With rev-vdW-DF2//r2SCAN+rVV10, we obtain for the reaction Si2H6(g) → Si2H5* + H* (dissociative adsorption) at neighbouring atoms of two dimers in one row (bare Si and bare Si) on otherwise H-passivated Si(001)-2×1 surface (2.36 nm² cell) (remark: not checked against measurements) an adsorption energy before reaction (negative if bound) of -0.51 eV and a reaction energy (from the separated reactants to the product) of -2.60 eV.

With rev-vdW-DF2//r2SCAN+rVV10, we obtain for the reaction O-H* + SiMeCl3 → O-SiMeCl2* + HCl (first ligand exchange) on hydroxylated α-cristobalite SiO₂(101) (single silanols, 4.9 OH/nm²) (1.63 nm² cell) (remark: not checked against measurements) an adsorption energy before reaction (negative if bound) of -0.45 eV, a reaction energy (from the separated reactants to the separated products) of -0.39 eV, a reaction energy (from the separated reactants to the separated products, at the best site found) of -0.47 eV, a reaction energy (from the separated reactants to the adsorbed products, before desorption) of -0.83 eV and a desorption energy of the gaseous product of 0.45 eV.